First-principles data

At the hybrid DFT (HSE06) level, a pair of cation and anion vacancies (Schottky defect) in rock-salt LiCl shows a formation energy at infinite separation (fully ionized defects) of 1.25 eV.

According to RPA+ on r²SCAN's orbitals, a neutral I vacancy in CsI (CsCl-type, charge 0, unpaired electrons: 1) (remark: this method missed its lab check) has a defect formation energy (reference: ½ I2, isolated molecule) of 4.26 eV.

According to hybrid DFT (HSE06), a pair of cation and anion vacancies (Schottky defect) in rock-salt RbI has a formation energy at infinite separation (fully ionized defects) of 1.80 eV.

At the RPA+ on r²SCAN's orbitals level, a neutral O vacancy in orthorhombic Si<sub>2</sub>N<sub>2</sub>O (net charge 0) (remark: this method missed its lab check) shows a defect formation energy (reference: ½ O<sub>2</sub>, isolated molecule) of 5.78 eV.

At the RPA+ on r²SCAN's orbitals level, a Schottky pair in NaF (rock-salt) shows a formation energy at infinite separation (fully ionized defects) of 3.06 eV.

At the RPA+ on r²SCAN's orbitals level, a Frenkel pair of F in SrF2 (fluorite-type) shows a formation energy at infinite separation (fully ionized defects) of 2.36 eV.

At the CCSD(T) embedded in RPA+ level, a neutral O vacancy in zircon-type HfSiO<sub>4</sub> (net charge 0) (remark: this method missed its lab check) shows a defect formation energy (reference: ½ O<sub>2</sub>, isolated molecule) of 6.48 eV.

At the RPA+ on HSE06's orbitals level, a neutral O vacancy in rutile GeO<sub>2</sub> (net charge 0) (remark: this method missed its lab check) shows a defect formation energy (reference: ½ O<sub>2</sub>, isolated molecule) of 5.33 eV.

At the RPA+ on HSE06's orbitals level, a neutral F vacancy in rock-salt CsF (net charge 0, unpaired electrons: 1) (remark: not checked against measurements) shows a defect formation energy (reference: ½ F<sub>2</sub>, isolated molecule) of 6.34 eV.

At the hybrid DFT (HSE06) level, a pair of cation and anion vacancies (Schottky defect) in CsCl-type CsCl (remark: not checked against measurements) shows a formation energy at infinite separation (fully ionized defects) of 1.04 eV.